Calculated properties

Compound  Symmetry  Case  Theory  Remark  Result  measured
In6CN2  P-1  -  HSE06  -  density of states within about 0.4 eV of the Fermi level 0.195 states/eV per atom  -
CaSiN2  I-42d  (110) surface, 5.5 Å film  PET-OMat-S (machine-learned potential)  -  surface energy 1.39 J/m2  -
La3CSb (10-10)  P63/mmc  t_film = 6.0 Å  PBEsol  -  surface energy 0.65 J/m2  -
MgZrSn  -  (001) film, about 8 Å thick (on the ordered crystal's own axes), with Si for the outermost Sn  r2SCAN  doubtful  density of states within about 0.2 eV of the Fermi level 0.862 states/eV per atom  -
YSc6InN8 (yttrium scandium indium nitride)  C2/m  O dopant on a N site (ON) (next to 4 Sc and 2 Y), substituted fraction x = 1/16  HSE06  -  substitution energy -2.91 eV  -
Sr2PbS3 (strontium lead sulfide)  C2/c  -  BLYP  doubtful: it includes the strain energy of another functional's geometry  energy of formation -1.90 eV/atom  -
Th2S2SeH2  R-3m  2D sheet, 3-layer stack  optB86b-vdW  -  ionization energy 7.23 eV  -
Mo2V2Ge3Si5  Amm2  Zr dopant on a vanadium site (Zr_V) (next to 3 Ge and 7 Si), substituted fraction x = 1/6  r²SCAN+rVV10  -  density of states within about 0.4 eV of the Fermi level 0.326 states/eV per atom  -
4H(b)-tantalum diselenide  -  Li dopant on a Ta site (LiTa) (site 1 of 2), substituted fraction x = 1/12  SCAN+rVV10  -  density of states within about 0.4 eV of the Fermi level 0.524 states/eV per atom  -
Ta3B2 (tantalum boride)  P4/mbm  W dopant on a Ta site (WTa) (12-fold site), substituted fraction x = 1/18  r²SCAN+D3(BJ)  -  density of states within about 0.4 eV of the Fermi level 0.235 states/eV per atom  -
Pb3S2Se (010)  Immm  t_film = 12.0 Å  HSE06  -  surface energy 0.11 J/m2  -
ZnCaSbH (11-20)  R3m  t_film = 6.4 Å  mBEEF  -  electron affinity 3.35 eV  -
intermetallic Pd2AgCu3  -  (101) surface slab, thickness ≈ 8 Å, indexed as {310} in the underlying cubic cell, Ni substituted for the outermost Cu  r2SCAN  -  density of states within about 0.2 eV of the Fermi level 0.374 states/eV per atom; spin polarisation near the Fermi level -24.99 %; largest spin moment on one atom 1.086 μB  -
Cs3SO4F  P-43m  Se substituting for F, 1 in 4  mBEEF  doubtful: it includes the strain energy of another functional's geometry  substitution energy 6.14 eV  -
Zr8Cu  I4/mmm  (100) surface, 9.5 Å film  PBEsol  -  work function 3.50 eV  -
Nb4IrPd3Si4 (niobium iridium palladium silicide)  Pm  Ta dopant on a Nb site (TaNb) (site 3 of 4), substituted fraction x = 1/8  HSE06  -  substitution energy 0.21 eV  -
TlFeBr3 (thallium iron bromide)  Pnma  -  r2SCAN  -  energy of formation -0.95 eV/atom  -
rock-salt scandium nitride  -  Lu dopant on a Sc site (LuSc), substituted fraction x = 1/16  HISS+SOC  -  calculated widest gap near the Fermi level 1.422 eV; calculated gap between filled and empty levels 1.422 eV  undoped ScN (Fm-3m): band gap 0.9 eV
intermetallic ScCu5Sn2  P4/mmm  Nb dopant on a Sc site (NbSc), substituted fraction x = 1/4  HSE06  -  density of states within about 0.4 eV of the Fermi level 0.236 states/eV per atom  -
CoZrBC  -  (100) surface slab, ~10 Å thick, indexed on the ordered crystal's axes, outermost Co replaced by Fe  PBEsol  -  work function 4.28 eV  -
La2Pd3ZnGe4 (lanthanum palladium zinc germanide)  C222  In dopant on a Ge site (InGe) (site 2 of 3), substituted fraction x = 1/12  optB88-vdW  -  density of states within about 0.4 eV of the Fermi level 0.421 states/eV per atom  -
magnesium iodide  P3m1  2D sheet, 4-layer stack  GAM  -  electron affinity 2.72 eV  -
BaRhIrSn2  F222  -  r2SCAN  -  lattice constant a 6.340 Å; lattice constant b 6.341 Å; lattice constant c 12.04 Å; density 9.194 g/cm³; mean distance to the nearest neighbour 2.808 Å; mean distance from Ir to its 4 nearest neighbours 2.615 Å  -
W2SSeTe2  P3m1  neutral W antisite on the Te site (WTe) (site 2 of 2), supercell size: 24 atoms  r²SCAN+rVV10  -  mean outward shift of the defect site's first shell of neighbours -0.169 Å; largest shift of a host atom 0.175 Å  -